DFT results

With DFT (PBEsol), we obtain for Nb4SnC3 (space group P63/mmc) a density of states N(E) averaged over approximately E$_{F}$ ± 0.4 eV of 0.405 states/eV per atom. Calculations on Te3As4 (space group R-3m) with r2SCAN+D3(BJ) (remark: doubtful) yield a density of states N(E) averaged over approximately E$_{F}$ ± 0.4 eV of 0.194 states/eV per atom. With r2SCAN meta-GGA, we obtain for Cr$_{2}$TiTaN$_{4}$ (space group Cm) a density of states N(E) averaged over approximately E$_{F}$ ± 0.4 eV of 0.287 states/eV per atom and a highest spin magnetic moment among all atomic sites of 2.488 μ_B. Calculations on MoVPt2S8 (space group P2) (on the lattice of MoVPt2Se8) with DFT (PBEsol) yield a density of states N(E) averaged over approximately E$_{F}$ ± 0.4 eV of 0.415 states/eV per atom, a spin polarization near the Fermi level of -14.44 % and a highest spin magnetic moment among all atomic sites of 0.881 μ_B. Calculations on ordered Sc$_{4.5}$Al$_{1.5}$N (space group P-3m1) with DFT-LDA yield a density of states N(E) averaged over approximately E$_{F}$ ± 0.4 eV of 0.781 states/eV per atom. With vdW-DF2, we obtain for Y6As2SbBi3 (space group C2/m) (at 1 GPa) a density of states N(E) averaged over approximately E$_{F}$ ± 0.4 eV of 0.158 states/eV per atom. With MS0, we obtain for Mn$_{3}$Se$_{4}$ (space group P6$_{3}$/m) (without spin polarization) a density of states N(E) averaged over approximately E$_{F}$ ± 0.4 eV of 0.513 states/eV per atom. With WC, we obtain for Ni$_{2}$Pd$_{4}$Cu$_{3}$Sn$_{3}$ (space group P3m1) a density of states N(E) averaged over approximately E$_{F}$ ± 0.4 eV of 0.500 states/eV per atom.